Calculated properties

When Ge on Si's site next to Pt on Si's site in diamond cubic Si in Fd-3m (net spin 1 μB at charge +1 and 0 μB at charge 0) is calculated with HISS + one-dimensional multiphonon theory with HSE06 coupling (remark: the spin is unsure; the pair isn't bound at some charges; the carrier changes its orbital on the way; from an extrapolated curve; such values missed their lab check badly, and real capture can be far faster), the σp(T = 300 K) for direct multiphonon capture of a hole at a defect of charge 0 is 7.4e-17 cm².